First-principles data

## aqueous [Zr(C6H5O7)(H2O)5]⁺, square antiprismatic, singlet, ligand bound by 1 alcohol O and 2 carboxyl O, protonated at carboxyl O; ligand, in any protonation state: citrate
B3LYP-D4/C-PCM with no outer waters results
maximum harmonic frequency ω_max: 3824 cm-1

## 4H-silicon carbide, Mg_{Si}-F_{i}, at the h site of Si, total magnetic moment 1 μ_B for q = -2 and 0 μ_B for q = -3
DD-r2SCAN results
remark: one charge is never the lowest (negative U); the pair isn't bound at some charges; such values missed their lab check
emission FWHM at 0 K for hole capture in charge state -3: 0.42 eV

## tantalum [Im-3m], substitutional Os on the Ta site at the 1/2⟨111⟩ edge dislocation, b = 1/2⟨111⟩, line direction ⟨112⟩, slip plane (110), defect spacing of 8.0 Å along the line
r2SCAN on PBEsol geometries results
remark: this method missed its lab check
Eb to the dislocation, positive if attractive: 0.11 eV

## polar orthorhombic (Pca21) ZrO2 with Ce on 6.25% of the cation sites, biaxially strained (+3%) (001) film, single Zr30Ce2O64 SQS, coherent polarization reversal through the tetragonal structure
LDA results
remark: not checked against measurements; the tetragonal structure is no minimum here, so the path may pass by others
E_reversed − E_initial (dopants fixed in place): 2.5 meV per formula unit
spontaneous polarization Ps (half the switched charge along c): 43.7 μC/cm²

## elementary step CH3OH(ad) → CH3O(ad) + H(ad) on acac-modified Ir(111) (ligand density 3.1 nm⁻²), 1.61 nm² cell, acac: acetylacetonate
RPBE//rev-vdW-DF2 results
remark: the layer has a lower arrangement that the search missed; the layer rearranges into a higher form than its reference, and a lower one may exist; the search may have missed a lower arrangement of the layer
activation energy (Ea) relative to the adsorbed reactant state: 1.41 eV
TS energy vs. gas-phase reactant: 1.48 eV

## diamond-cubic Ge [Fd-3m], Al on Ge's site next to interstitial Li, at the measured lattice, charge 0, C3v symmetry, local vibrational mode: the 3rd highest of 4, 2-fold degenerate
r2SCAN results
lesser of the fractional contributions to the mode kinetic energy from the 2 Ge neighbours 2.55 Å away from the Li of the defect: 0.02

## F-terminated wurtzite ZnO(10-10) with 11.9 F/nm², ligand transfer F* + SiHCl3 → Cl* + SiHFCl2, which hands Cl to a top Zn atom (originally bonded to 4 F and 1 O), surface area of 1.34 nm² per cell
HSE06-D3(BJ)//r2SCAN+rVV10 results
remark: not checked against measurements; the surface is metastable, as it has a lower form
relative energy of the most stable bound configuration found, referenced to the separated reactants: -1.65 eV

## Ni at the coincidence interface of Rh(111) with N-terminated TiN(111), one solute atom per 1.00 nm², matched at 16:13 surface cells, rotated by 13.9°, TiN strained by -0.4% and -0.4%
PBEsol results
remark: the same calculation in r2SCAN missed its lab check; an idealized interface, with no sites tried inside the TiN
Δ(2γ_int) per solute atom in the Rice-Wang model, solute on the TiN fracture surface (negative = embrittling): 0.01 eV